DFT results

hcp osmium, at 1.5 GPa; DFT (r2SCAN); DOS within ~0.2 eV of E<sub>F</sub> 0.552 states/eV per atom; average Fermi velocity 8.247 10⁵ m/s; Drude plasma energy ħω_p averaged over directions 8.646 eV; Drude plasma frequency for light polarized in the basal plane 8.116 eV; intraband plasma energy for polarisation parallel to the c axis 9.618 eV; direction-averaged resistivity scaling figure of merit (ρ<sub>0λ</sub>) 5.571 10⁻¹⁶ Ω m²